Calculated properties

Calculations on a Cl–F defect pair (Cl<sub>C</sub>–F<sub>i</sub>) in 4H-SiC (S = 1/2 defect in 4H, Q = +1, occupying C_h, ~C1 symmetry) with r²SCAN on HSE06 geometries yield a sum of C atomic spin populations of 0.25 electrons, a sum of Cl atomic spin populations of 0.02 electrons, a sum of F atomic spin populations of 0.01 electrons and a sum of Si atomic spin populations of 0.73 electrons.